{"compound": "CH3 adsorbed on Si-terminated C54-TiSi2(111) precovered with 3.7 N(CH3)2 per nm²", "system": "1.36 nm² cell", "method": "optB88-vdW//rev-vdW-DF2", "remark": "the same calculation in rev-vdW-DF2 missed its lab check on clean surfaces", "ΔE_ads (negative for stable adsorption) [eV]": -1.97, "adsorption energy difference from the bare surface (positive if weaker) [eV]": 0.14}
{"compound": "a-InZnO (In:Zn = 1:2)", "system": "O atom (bonded to 1 In and 3 Zn; 3.09 Å from the defect) at interstitial H (charge +1; as a hydroxyl; nearest metals Zn at 2.3 Å, In at 2.7 Å, Zn at 2.8 Å, In at 2.9 Å and Zn at 3.0 Å)", "method": "LAK on r²SCAN geometries", "remark": "such values missed their lab check; a learned potential made the glass; includes a lasting rearrangement of the glass", "¹⁷O quadrupolar coupling constant C_Q [MHz]": -2.26}
{"compound": "α-cristobalite SiO2(101) with 4.9 single silanols per nm²", "system": "band of the Hf-O stretch of OH bonded to Hf (the highest in wavenumber of 3 such; one mode per cell) at the reacting site after the step O-HfCl(OH)2* + H2O → O-Hf(OH)3* + HCl (earlier: HfCl4 binds at O-H and loses Cl as HCl, then H2O replaces the grafted group's Cl with OH, releasing HCl (twice)), 1.6 nm² cell", "method": "rev-vdW-DF2", "remark": "not checked against measurements; the product may have lower forms; less sure, as it couples to atoms that were held", "infrared intensity I_⊥ (per cell, field perpendicular to the surface plane) [km/mol]": 88}
{"compound": "precursor complex for the gas-phase IrCl₃ + SiCl₂ → Ir(SiCl₃)Cl₂ insertion", "system": "triplet", "method": "ωB97X-D3(BJ)", "Ir-Cl internuclear distance for the bond broken in going from reactants to products [Å]": 2.25, "Mayer bond index of the Ir-Cl bond that the reaction cleaves": 0.92, "Ir-Si bond distance (bond that forms during the reaction) [Å]": 2.17, "Mayer bond order of the Ir–Si bond formed in the reaction": 1.38, "Si-Cl bond distance (bond that forms during the reaction) [Å]": 3.20, "Mayer bond order of the Si–Cl bond formed in the reaction": 0.10}
{"compound": "gaseous Nb(NEt2)3", "system": "name: tris(diethylamido)niobium", "method": "G0W0@ωB97X-D3(BJ)//ωB97X-D3(BJ)", "remark": "not checked against measurements", "binding energy of occupied level 1 counted down from the HOMO, degenerate levels counted once [eV]": 5.6, "binding energy of occupied level 2 counted down from the HOMO, degenerate levels counted once [eV]": 5.9, "binding energy of occupied level 3 counted down from the HOMO, degenerate levels counted once [eV]": 7.4, "binding energy of occupied level 4 counted down from the HOMO, degenerate levels counted once [eV]": 8.1, "binding energy of occupied level 5 counted down from the HOMO, degenerate levels counted once [eV]": 8.4, "binding energy of occupied level 6 counted down from the HOMO, degenerate levels counted once [eV]": 10.2}
{"compound": "SiO₂/GaN stack with interfaces on the polar GaN faces", "system": "O atom (bonded to 4 Ga at 1.91 to 2.08 Å; 0.2 Å from the defect's centre; 1.4 Å into the GaN from the interface at the Ga face (0001) of GaN) at an N vacancy (charge +3; 1.3 Å into the GaN from the interface at the Ga face (0001) of GaN) in a stack", "method": "HSE06 ΔSCF", "remark": "atoms' shifts narrowly missed their lab check; one small model of the interface; includes a wider rearrangement of the stack; atoms move off their sites; not converged with the cell's size", "XPS binding-energy shift of O 1s from the same atom's defect-free value [eV]": 2.89}
{"compound": "H:In₀.₅Ga₀.₅P(001)-2×2", "system": "reaction Ga(C2H5)3(g) + H* → Ga(C2H5)2* + C2H6(g) (exchange with a surface group; the molecule's C atom bonds to the surface group's H atom, and the rest of the molecule stays on the surface) at a surface P atom, one H on each dimer, 1.28 nm² cell", "method": "transition-state theory on rev-vdW-DF2//r²SCAN+rVV10", "remark": "not checked against measurements; one random arrangement of the alloy", "log10 k_ads→TS (k in s⁻¹) at 400 °C": 6.4, "log10 k_ads→TS (k in s⁻¹) at 550 °C": 7.6, "log10 k_ads→TS (k in s⁻¹) at 700 °C": 8.4}
{"compound": "amorphous HfO2 with 6.7 OH per nm²", "system": "C atom (in C7H11HfN; bonded to H, 2 C and Hf; one of 5 alike) of the adsorbed product of the step O-H* + O-Hf(C5H5)(NMe2)2* → (O)2Hf(C5H5)(NMe2)* + HNMe2 (earlier: HfCp(NMe2)3 binds at O-H and loses NMe2 as HNMe2), coverage 0.84 per nm²", "method": "PBEsol ΔSCF on r²SCAN+rVV10 geometries", "remark": "not checked against measurements; one small patch, and a learned potential made the glass; the product may have lower forms", "ΔE_B(C 1s) vs. C bonded to H, 2 C and Hf in HfCp(NMe2)3(g) [eV]": -0.79}
{"compound": "diffusion of the pair of substitutional Mg and a vacancy on Cu sites along the Σ5 (310)[001] symmetric tilt grain boundary in θ-CuAl2", "method": "GGA-PBEsol", "remark": "not checked against measurements; the defect's lowest form includes an antisite, and might come apart", "E_seg relative to the same defect in bulk CuAl₂ (negative = bound) [eV]": -0.49}
{"compound": "low-density amorphous structure of InGaZnO₄ at 4.75 grams per cubic centimetre", "system": "random O atom, defect-free", "method": "r²SCAN with a full core hole", "remark": "such values missed their lab check; a learned potential made the glass", "mean O K-edge absorption onset over the 3 sites bonded to 2 In, 1 Ga and 1 Zn (cross-section threshold 0.25 Mb, 1 eV broadening, calibrated to the measured ZnO peak) [eV]": 531.99, "mean O K-edge leading-edge position at 0.25 Mb for the 4 sites with 2 In and 1 Zn in the first coordination shell (1 eV broadening, calibrated to the experimental ZnO peak position) [eV]": 530.94, "mean O K-edge leading-edge position at 0.25 Mb for the 6 sites with 1 In and 2 Ga in the first coordination shell (1 eV broadening, calibrated to the experimental ZnO peak position) [eV]": 532.33, "mean O K-edge absorption onset over the 14 sites bonded to 1 In, 1 Ga and 1 Zn (cross-section threshold 0.25 Mb, 1 eV broadening, calibrated to the measured ZnO peak) [eV]": 531.72, "mean O K-edge absorption onset over the 4 sites bonded to 1 In, 1 Ga and 2 Zn (cross-section threshold 0.25 Mb, 1 eV broadening, calibrated to the measured ZnO peak) [eV]": 531.81, "mean O K-edge leading-edge position at 0.25 Mb for the 4 sites with 1 In and 2 Zn in the first coordination shell (1 eV broadening, calibrated to the experimental ZnO peak position) [eV]": 531.46}
{"compound": "cubic GaP", "system": "Ga-on-P antisite defect (Ga_P), net spin 3 μB at charge +1 and 2 μB at charge 0", "method": "HISS", "remark": "the spin is unsure; such values missed their lab check", "relaxation energy in charge state +1, from the equilibrium geometry of charge state 0 [eV]": 0.31, "Huang–Rhys factor S for relaxation in charge state +1 from the geometry of charge state 0": 15, "effective vibrational quantum ħΩ at charge +1 along the generalized coordinate Q between charge states +1 and 0 [meV]": 20, "relaxation energy in charge state 0, from the equilibrium geometry of charge state +1 [eV]": 0.36, "Huang–Rhys factor S for relaxation in charge state 0 from the geometry of charge state +1": 14, "effective vibrational quantum ħΩ at charge 0 along the generalized coordinate Q between charge states +1 and 0 [meV]": 24}
{"compound": "N on Si's site with added H near the interface of HfO2 on Si(001)", "system": "8.2 Å into the Si from interface 2, the lower (001) face of Si against HfO2", "method": "HSE06 hybrid DFT", "remark": "one site in one model; this method missed its lab check", "A_iso(29Si) of the atom with the highest spin population, q = +1 [MHz]": -96.4}
{"compound": "Ti(CH₃)Cl₂(a) → Ti(CH₃)Cl(a) + Cl(a) on Ti₅Si₃(0001)-Si/Ti", "method": "RPBE//rev-vdW-DF2", "remark": "this method puts whole depositions too far uphill; the program warned about an electronic state", "reaction energy at infinite separation of the adsorbed species [eV]": -0.41}
{"compound": "In₂O₃(111) (bixbyite, Ia-3, fluorinated surface, 3.4 F/nm²)", "system": "ligand transfer F* + SiCl3(CH3) → Cl* + SiFCl2(CH3), which hands Cl to a top In atom (originally bonded to 3 O and 3 F), 1.78 nm² cell", "method": "transition-state theory on ωB97M-V//r²SCAN+rVV10", "remark": "r2SCAN+rVV10 missed its lab check on barriers; the reagent may bind far more strongly at the surface's O", "log10 k_ads→TS (s⁻¹) at 150 °C, adsorbed state as reactant": 2.2, "log10 k_ads→TS (s⁻¹) at 250 °C, adsorbed state as reactant": 3.9, "log10 k_ads→TS (s⁻¹) at 350 °C, adsorbed state as reactant": 5.1}
{"compound": "β-Si₃N₄", "space_group": "P6₃/m", "system": "Rh interstitial (Rhᵢ), charge -3, atom: Si with 4 N at 1.82 to 1.93 Å and 1 Rh at 2.38 Å, 2.4 Å from the defect", "method": "r2SCAN meta-GGA", "remark": "metastable, as the same atoms form a lower defect", "ground-state partial charge on silicon from Bader analysis [e]": 2.67, "shift in the QTAIM atomic charge of Si from its value in the defect-free crystal [e]": -0.41}
{"compound": "reaction NiCp(NO)* → Ni(NO)* + (Cp)* on Ni-terminated δ-Ni2Si(100) (axes b < a < c) precovered with 2.9 N(CH3)2 per nm²", "system": "1.05 nm² cell", "method": "harmonic transition-state theory on rev-vdW-DF2", "remark": "this method missed its lab check on clean surfaces' barriers; the barrier may be too high, as the path starts above the reactants' lowest state; the layer rearranges into a higher form than its reference, and a lower one may exist; a lower path, on which other bonds change too, may exist; may be too fast, as any rise to the separated fragments isn't counted", "base-10 logarithm of the reaction probability per incident gas molecule at 300 °C, if not blocked by the layer": 0.0}